Simulation summary

r2SCAN meta-GGA run on oxygen-vacancy–nitrogen complex near the interface of an amorphous HfO2 film on amorphous InGa3Zn2O8, 0.7 angstroms inside the InGa3Zn2O8 (amorphous) from interface 1 (remark: one site in one model; not checked against measurements) finished: N binding energy at fixed charge state q = 0 (free-atom reference, positive = bound) = 3.57 eV
r2SCAN meta-GGA run on an O vacancy with added N near the interface of amorphous Al2O3 on amorphous InGaZn4O7, 1.0 Å into the amorphous InGaZn4O7 from interface 1 (remark: one site in one model; a lower structure may be missing; not checked against measurements) finished: energy released on binding a free N atom, with the Fermi level at mid-gap of amorphous InGaZn4O7 = 3.23 eV, Eb(N) at EF = EC of a-InGaZn4O7 (vs. free N atom, Eb > 0 means bound) = 5.21 eV
r2SCAN meta-GGA run on oxygen-vacancy–nitrogen complex near the interface of an amorphous Al2O3 film on amorphous InGaZnO4, 1.2 angstroms inside the Al2O3 (amorphous) from interface 1 (remark: one site in one model; includes a wider rearrangement of the stack; a lower structure may be missing; an unsure charge correction; not checked against measurements) finished: binding energy Eb referenced to an isolated N atom, positive for a bound state, for the Fermi level at the valence band maximum of amorphous InGaZnO4 = 2.33 eV
HSE06 hybrid DFT run on oxygen-vacancy–nitrogen complex near the interface of an amorphous SiO2 film on amorphous InGaZnO4, 1.3 angstroms inside the InGaZnO4 (amorphous) from interface 1 (remark: one site in one model; a lower structure may be missing; not checked against measurements) finished: Eb(N) at EF = EC of a-InGaZnO4 (vs. free N atom, Eb > 0 means bound) = 4.08 eV
HSE06 hybrid DFT run on oxygen-vacancy–nitrogen complex near the interface of an amorphous Al2O3 film on amorphous InGa3Zn2O8, 0.3 angstroms inside the InGa3Zn2O8 (amorphous) from interface 1 (remark: one site in one model; not checked against measurements) finished: N binding energy at fixed charge state q = +1 (free-atom reference, positive = bound) = 3.56 eV, N binding energy at fixed charge state q = 0 (free-atom reference, positive = bound) = 3.53 eV
r2SCAN meta-GGA run on V_O–N complex near the a-Al2O3/bixbyite In2O3(001) interface, 1.9 angstroms inside the Al2O3 (amorphous) from interface 1 (remark: one site in one model; includes a wider rearrangement of the stack; a lower structure may be missing; not checked against measurements) finished: N binding energy at fixed charge state q = +2 (free-atom reference, positive = bound) = 0.93 eV, binding energy relative to an isolated N atom (positive when bound) with the Fermi level at the valence band maximum of bixbyite In2O3 = 1.24 eV, energy gain on capture of a neutral N atom from vacuum (Fermi level at the gap centre of In2O3 in the bixbyite structure, positive if exothermic) = 0.93 eV, binding energy relative to an isolated N atom with the Fermi level at the conduction band minimum of bixbyite In2O3 (positive = bound) = 2.03 eV
HISS run on oxygen-vacancy–nitrogen complex near the interface of an amorphous HfO2 film on amorphous In3GaZn2O8, 0.1 angstroms inside the HfO2 (amorphous) from interface 1 (remark: one site in one model; a lower structure may be missing; includes a wider rearrangement of the stack; not checked against measurements) finished: binding energy Eb referenced to an isolated N atom, positive for a bound state, for the Fermi level at the valence band maximum of amorphous In3GaZn2O8 = 5.67 eV, energy released on binding a free N atom, with the Fermi level at mid-gap of amorphous In3GaZn2O8 = 2.49 eV
HISS run on an O vacancy with added N near the interface of amorphous HfO2 on amorphous InGaZn4O7, 1.8 Å into the amorphous InGaZn4O7 from interface 1 (remark: one site in one model; not checked against measurements) finished: N binding energy at fixed charge state q = 0 (free-atom reference, positive = bound) = 3.79 eV